Computed values

Task: estimate the r²SCAN+rVV10 result for Ir replacing Pb in galena (lead sulphide).
Answer: Q_Bader(Ir), q = +1 0.65 e and Q_Bader(Ir), q = -3 -0.37 e